formula	case	functional	remark	electron-impact total ionization cross section (TICS) at 50 eV [Å²]	electron-impact total ionization cross section (TICS) at 70 eV [Å²]	electron-impact total ionization cross section (TICS) at 100 eV [Å²]	electron-impact total ionization cross section (TICS) at 200 eV [Å²]	electron-impact total ionization cross section (TICS) at 500 eV [Å²]	electron-impact total ionization cross section (TICS) at 1000 eV [Å²]
gaseous LuCl2	name: lutetium dichloride	binary-encounter-Bethe (BEB) theory on G0W0 levels//ωB97X-D3(BJ)	not checked against measurements	11.1	11.6	11.2	9.00	5.65	3.67
gaseous WCpH	name: (cyclopentadienyl)hydridotungsten	binary-encounter-Bethe (BEB) theory on G0W0 levels//ωB97X-D3(BJ)	not checked against measurements	19.5	19.9	18.9	14.6	8.41	5.06
gaseous VH(vinyl)3	name: hydridotrivinylvanadium	binary-encounter-Bethe (BEB) theory on Hartree-Fock orbitals with an ωB97M-V threshold	not checked against measurements	17.7	18.7	18.2	14.5	8.58	5.21
gaseous BeMe	name: methylberyllium	binary-encounter-Bethe (BEB) theory on G0W0 levels//ωB97X-D3(BJ)	not checked against measurements	5.64	5.67	5.29	3.97	2.24	1.34